Benchmark for layered LiVO2 (R-3m)

Lattice constant a: calculated: AM05 2.761 Å; PBE 2.865 Å; HSE06+D3 2.877 Å; vdW-DF2 2.94 Å; B3LYP 2.945 Å; r2SCAN+D4 2.882 Å; r2SCAN 2.891 Å; r2SCAN+rVV10 2.881 Å; r2SCANh 2.91 Å; PBE0 2.917 Å; LDA 2.73 Å; HSE06 2.915 Å; PBEsol 2.803 Å; vdW-DF3-opt2 2.831 Å | lab: 2.83 Å (298 K); 2.841 Å (layered); 2.84 Å (α-NaFeO2 type)
Density: calculated: r2SCAN 4.25 g/cm³; r2SCAN+U 4.17 g/cm³; r2SCANh 4.22 g/cm³; r2SCAN+rVV10 4.29 g/cm³; r2SCAN+U+rVV10 4.22 g/cm³; PBE 4.23 g/cm³ | lab: 4.4 g/cm³
Lattice constant c: calculated: rev-vdW-DF2 14.78 Å; r2SCAN0 14.4 Å; HSE06 14.52 Å; RPBE 15.06 Å; r2SCAN+D3 14.46 Å; PBEsol 14.77 Å; BLYP 14.97 Å; PBE0 14.51 Å; vdW-DF-cx 14.8 Å; r2SCAN 14.56 Å; SCAN 14.51 Å; LDA 14.65 Å; PBE 14.89 Å; HSEsol 14.4 Å | lab: 14.75 Å (layered); 14.7 Å (α-NaFeO2 type); 14.87 Å (298 K)
Curie-Weiss temperature: calculated: r2SCAN linear response -177 K | lab: -1800 K (fit above 500 K transition, paramagnetic phase)